triclinic Pb4S3Se [P-1, No. 2], neutral V_Pb (next to 4 S and 2 Se), 32 atoms per supercell by DFT (r2SCAN) → average outward relaxation of the first-neighbor shell around the defect 0.116 angstrom, maximum host-atom displacement Δr_max 0.202 angstrom
CaRuBi2O8 [P2/m], neutral Ca-on-Bi antisite, 24-atom cell by DFT-PBEsol → average outward relaxation of the first-neighbor shell around the defect 0.062 angstrom, maximum host-atom displacement Δr_max 0.241 angstrom
tetragonal Zr4NiSn [P4/mcc, No. 124], neutral V_Sn, 24 atoms per supercell by DFT (r2SCAN) → average outward relaxation of the first-neighbor shell around the defect -0.014 angstrom, maximum host-atom displacement Δr_max 0.231 angstrom
Au4Cu3In [C2/m], neutral Cu-on-Au antisite, 32-atom cell by DFT (r2SCAN) → average outward relaxation of the first-neighbor shell around the defect -0.076 angstrom, maximum host-atom displacement Δr_max 0.164 angstrom
rhombohedral Ga6AlAsSb6 [R3m, No. 160], neutral V_Sb (site 1 of 6), 42 atoms per supercell by DFT-PBEsol → average outward relaxation of the first-neighbor shell around the defect -0.548 angstrom, maximum host-atom displacement Δr_max 0.916 angstrom
tetragonal Y2AgGa9 [P4/mmm, No. 123], neutral V_Ga (site 2 of 4), 24 atoms per supercell by DFT (r2SCAN) → average outward relaxation of the first-neighbor shell around the defect -0.056 angstrom, maximum host-atom displacement Δr_max 0.668 angstrom
tetragonal In2GaAl3Sb6 [P-4m2, No. 115], neutral V_Sb (site 3 of 3), 24 atoms per supercell by DFT (r2SCAN) → average outward relaxation of the first-neighbor shell around the defect -0.206 angstrom, maximum host-atom displacement Δr_max 1.338 angstrom
cubic MgPrNi4 [F-43m, No. 216], neutral Mg_Ni, 24 atoms per supercell by DFT-PBEsol → average outward relaxation of the first-neighbor shell around the defect 0.048 angstrom, maximum host-atom displacement Δr_max 0.096 angstrom
orthorhombic Sc5Co2Ag [Fmmm, No. 69], neutral Sc_Co, 32 atoms per supercell by DFT (r2SCAN) → average outward relaxation of the first-neighbor shell around the defect 0.191 angstrom, maximum host-atom displacement Δr_max 0.330 angstrom
trigonal Sc3URe8 [P3m1, No. 156], neutral Re_Sc (next to 12 Re, 1 Sc and 3 U), 36 atoms per supercell by DFT-PBEsol → average outward relaxation of the first-neighbor shell around the defect -0.035 angstrom, maximum host-atom displacement Δr_max 0.146 angstrom
BaInO3 [Pm-3m], neutral Ba vacancy, 35-atom cell by DFT (r2SCAN) → average outward relaxation of the first-neighbor shell around the defect 0.183 angstrom, maximum host-atom displacement Δr_max 0.204 angstrom
Zr3Co2PdAl3 [P31m], neutral Pd-on-Al antisite, 27-atom cell by DFT (r2SCAN) → average outward relaxation of the first-neighbor shell around the defect 0.024 angstrom, maximum host-atom displacement Δr_max 0.194 angstrom